First-principles data

sinoite (N<sub>2</sub>OSi<sub>2</sub>), nitrogen-on-oxygen antisite defect, Cs geometry, charge q = +1 / DFT-r2SCAN / average N–Si bond length over 2 bonds to the defect N: 1.728 Å / total magnetic moment (spin contribution): 2 μ_B